Simulation summary

## GaFe2La [P63/mmc], collinear AFM, moments changing sign from one (11-20) plane to the next
GGA-PBEsol results
density: 7.278 g/cm³
mean distance to the nearest neighbour: 2.443 Å

## Mo4TaSc [C2/m]
r²SCAN results
volume: 16.8 Å³/atom

## Ge3ZnS4 [R-3m]
GGA-PBEsol results
lowest optical phonon at the zone centre (negative if imaginary): -51.90 cm⁻¹

## GaKBr6 [P1]
r²SCAN results
density: 3.245 g/cm³
mean distance to the nearest neighbour: 2.498 Å
lattice constant a: 6.353 Å
lattice constant b: 6.653 Å
lattice constant c: 7.336 Å
mean distance from the K site to its 10 nearest neighbours: 3.634 Å

## GaAuSe2 [R-3m]
HSE results
calculated band gap: 0.74 eV

## TiNb2 [Cmcm], +2% biaxial strain in the (100) plane
r²SCAN results
longest distance from Ti to its first shell of neighbours: 3.322 Å
strain normal to the (100) plane: -2.283 %

## RhCa2 [I4/mcm]
optB88-vdW results
formation energy: -0.48 eV/atom

## Ru5Mo [Cmmm]
r²SCAN results
remark: doubtful: it includes the strain energy of another functional's geometry
formation energy: 0.07 eV/atom

## Sc4SbTe3 [Pmmm]
GGA-PBEsol results
calculated band gap: 0.00 eV

## UMn2 [Cmcm]
OFR2 results
remark: doubtful: it includes the strain energy of another functional's geometry
formation energy: 0.00 eV/atom

## CdCaPH [P63mc], +1% isotropic strain within the (0001) plane
HSE results
calculated smallest direct gap: 2.143 eV
hole mass (harmonic mean over directions): 0.761 m_e
energy relative to the unstrained cell: 1.252 meV/atom
mean in-plane stress, positive in tension: 1.149 GPa

## alpha-NbO2, [001]–[110] shear strain: +3.6%
r²SCAN results
calculated band gap: 0.71 eV
observed: unstrained NbO2 (I41/a): band gap 0.88 eV